First-principles data

| crystal | system | method | remark | result |
|---|---|---|---|---|
| defect complex of an O vacancy and 2 N substituted for 2 adjoining O in the vicinity of the a-SiO2–a-InGaZnO4 interface (structural model 2) | 0.4 Å deep in a-SiO2, measured from interface 1 | HSE06 hybrid DFT | one site in one model; one charge is only metastable; includes a wider rearrangement of the stack; its depth differs with its charge; this method missed its lab check | trap energy E_T − E_V for the 0/-2 transition, with respect to the a-InGaZnO4 valence band 3.74 eV |
| Al replacing Ga, plus added F, near the interface of an amorphous Al2O3 layer on amorphous InGaZnO4 | 0.4 Å deep in a-InGaZnO4, measured from interface 1 | TASK | one site in one model; the glass itself may hold the carrier; includes a wider rearrangement of the stack; involves a charge at which the stack's own anions bond to each other; the same calculation in HSE06 missed its lab check | trap energy E_T − E_V for the +2/-1 transition, with respect to the a-InGaZnO4 valence band 0.75 eV |